Simulation summary

Crystal & Symmetry & Theory & Remark & Result \\
\hline
KTlB$_{2}$Br$_{8}$ & R$\bar{3}$, #148 & r2SCAN shifted to the HSE06 gap+SOC & - & direct absorption edge (α = 1 μm⁻¹) 4.92 eV; computed offset of the absorption onset above the band gap 0.06 eV; direct absorption edge (α = 10 μm⁻¹) 5.08 eV; α$_{dir}$(589 nm) 0.00 per μm; ideal solar conversion efficiency of a 0.5 micron thick PV cell without phonon-assisted absorption 0.0 % \\
Ca3AgC & P-1 & DFT (r2SCAN) & - & worst-axis ρ$_{0λ}$ 42.2 ×10⁻¹⁶ Ω m² \\
La$_{2}$GaAl$_{2}$Si & P$\bar{6}$m2, #187 & DFT (r2SCAN) & - & wavelength of the reflectance dip 560 nm; reflectance at the dip 48 % \\
La$_{2}$RuGa$_{6}$ & Fm$\bar{3}$m, #225 & DFT (r2SCAN) & metallic, and in good metals electrons carry most of the heat & bulk modulus divided by modulus of rigidity 2.51; P-wave velocity V$_{P}$ 4.41 km s⁻¹; shear wave velocity 2.25 km s⁻¹; Debye-averaged speed of sound 2.52 km s⁻¹; Θ$_{D}$ 276 K; amorphous limit of the lattice thermal conductivity 0.67 W/mK \\
PbMgMnCl6 & P-31c & r2SCAN+U+rVV10 & - & electron eff. mass (ab plane) 1.6 mₑ; m$_{e}$* along c 0.94 mₑ \\
Ag3BeF5 & I4/mcm & DFT (r2SCAN) & - & incompressibility 72 GPa \\
CaLaAgFeO$_{6}$ & P1, #1 & r2SCAN+U & - & m$_{e}$* at 10° from [111] 1.1 mₑ; m$_{e}$* at 19° from [1$\bar{1}$1] 1.6 mₑ; m$_{e}$* at 11° from [10$\bar{1}$] 3.4 mₑ \\
PaAsS$_{4}$ & C2, #5 & r2SCAN+rVV10 & - & cell volume per atom 25 Å^3/atom \\